DFT results

| compound | case | theory | average effective coordination number of Zn | mean bond length of zinc atoms [Å] | average effective coordination number of La | mean bond length of lanthanum atoms [Å] | average effective coordination number of O | mean bond length of oxygen atoms [Å] |
|---|---|---|---|---|---|---|---|---|
| La-doped wurtzite ZnO with La on 8.33% of cation sites and charge-compensating vacancies on 4.17% of cation sites | fully relaxed, single Zn42La4O48 SQS | r²SCAN+rVV10 | 4.0 | 1.970 | 4.7 | 2.360 | 3.6 | 1.979 |